Computed values

DFT (PBE) predicts that MoVC2 (No. 51) (+1% biaxial strain in the (010) plane) has a cell length a of 5.579 Å, a b-axis lattice constant of 2.868 Å, a c lattice constant of 5.052 Å, a density ρ of 7.024 g/cm^3, a mean distance to the closest neighbouring atom of 2.160 Å and a minimum first-shell coordination distance d_min of V of 2.146 Å.